{"compound": "Fe₃Pd₂Pt", "space_group": "Cmmm", "method": "r²SCAN with spin-orbit coupling in second variation", "orbital magnetic moment of the most magnetic atom (r2SCAN) [μ_B]": 0.055}